formula; symmetry; case; theory; remark; E_surf [J m⁻²]; experiment
cubic boron antimonide; -; (110) slab, slab thickness = 9.2 Å; r²SCAN+D3(BJ); -; 1.53; -
CuPt2Co; Pmmm, No. 47; (110) slab, slab thickness = 8.6 Å; SevenNet-l3i5 (machine-learned potential); -; 1.61; -
CuO; P42/mmc; (101) surface, 12.6 Å film; DFT (PBEsol); -; 0.74; -
Mo2WTa; Fm-3m, No. 225; (110) slab, slab thickness = 9.0 Å; r²SCAN+rVV10; doubtful: it includes the strain energy of another functional's geometry; 3.40; -
HInO2; Pmn21, No. 31; (100) slab, slab thickness = 6.7 Å; MACE-MPA-0 (machine-learned potential); -; 1.06; -
α-cristobalite SiO2; P41212; (100) surface, 5.0 Å film; SevenNet-0 (machine-learned potential); -; 0.64; SiO2 (amorphous, fused silica): mean surface energy = 0.3 J/m² (approximate, solid-vapour)
Ga2In3As3Sb2; R3m, No. 160; (11-20) slab, slab thickness = 4.3 Å; PET-OMat-S+D3(BJ) (machine-learned potential); -; 0.52; -
AlGaLi2O4; C2/m, No. 12; (010) slab, slab thickness = 7.2 Å; DFT (PBE); -; 1.65; -
magnesium germanium nitride (MgGeN2); P3m1, No. 156; (11-20) slab, slab thickness = 4.8 Å; DFT (PBEsol); -; 1.39; -
tungsten diphosphide (WP2); Cmc21, No. 36; (010) slab, slab thickness = 5.6 Å; DFT (PBE); -; 1.35; -
magnesium silicon arsenide (MgSiAs2); Pna21, No. 33; (010) slab, slab thickness = 4.2 Å; DFT (PBE); -; 0.48; -
AlAsN2O; Cc; (010) surface, 11.6 Å film; DFT (PBEsol); -; 1.55; -
Ga2Al3Sb5; C2; (100) surface, 4.8 Å film; DFT (PBE); doubtful: it includes the strain energy of another functional's geometry; 0.76; -
NaNCO; R3m, No. 160; (11-20) slab, slab thickness = 5.2 Å; SevenNet-0 (machine-learned potential); -; 0.21; -
NbTa2Si6; C222, No. 21; (001) slab, slab thickness = 13.2 Å; PET-OMat-S (machine-learned potential); -; 2.01; -
rock-salt lithium fluoride; -; (001) slab, slab thickness = 4.0 Å; PET-OMAD-S+D3(BJ) (machine-learned potential); -; 0.67; LiF (Fm-3m): surface energy = 0.34 J/m² (experimental)
AlGa2As3; P3m1, No. 156; (11-20) slab, slab thickness = 4.1 Å; PBE+D4; doubtful: it includes the strain energy of another functional's geometry; 0.74; -
AlScN2; P4/mmm, No. 123; (110) slab, slab thickness = 17.2 Å; DFT (PBEsol); -; 1.14; -
Sr3GaN3; P63/m; (0001) surface, 5.4 Å film; DFT (PBE); doubtful: it includes the strain energy of another functional's geometry; 0.46; -
sodium sulfide (Na2S); Fm-3m, No. 225; (110) slab, slab thickness = 15.8 Å; DFT (PBE); doubtful: it includes the strain energy of another functional's geometry; 0.40; -
cubic boron phosphide; -; (110) slab, slab thickness = 6.4 Å; revPBE; -; 1.83; -
lead sesquioxide (Pb2O3); Cmcm, No. 63; (010) slab, slab thickness = 22.2 Å; vdW-DF2; doubtful: it includes the strain energy of another functional's geometry; 0.66; -
hafnium titanate (HfTiO4); C2, No. 5; (100) slab, slab thickness = 9.7 Å; DFT (PBEsol); -; 1.05; -
anti-CdCl2-type cesium oxide; -; (11-20) slab, slab thickness = 14.4 Å; TPSS; doubtful: it includes the strain energy of another functional's geometry; 0.15; -
VSiC2; P3m1, No. 156; (11-20) slab, slab thickness = 7.8 Å; DFT (PBEsol); -; 2.40; -
chalcopyrite copper gallium diselenide; I-42d, No. 122; (110) slab, slab thickness = 5.9 Å; DFT (LDA); -; 0.55; -
Nb2WMo; Cmm2; (010) surface, 6.9 Å film; PET-OMAD-S (machine-learned potential); -; 2.71; -
hafnium oxide (HfO2); P42/nmc, No. 137; (100) slab, slab thickness = 10.8 Å; DFT (LDA); doubtful: it includes the strain energy of another functional's geometry; 1.47; -
Pb3SSeTe; P3m1, No. 156; (11-20) slab, slab thickness = 4.3 Å; PET-OMAD-S (machine-learned potential); -; 0.25; -
SnGe4SeTe4; R3m; (11-20) surface, 6.3 Å film; DFT (PBEsol); -; 0.45; -
zircon-type calcium chromate; -; (110) slab, slab thickness = 10.4 Å; PET-OMAD-S (machine-learned potential); -; 0.46; -
wurtzite gallium phosphide; P63mc, No. 186; (11-20) slab, slab thickness = 9.7 Å; PBEsol+D3(BJ); doubtful: it includes the strain energy of another functional's geometry; 1.08; GaP (F-43m): surface energy = 0.94 J/m² ((110) face, fracture energy, fracture experiments)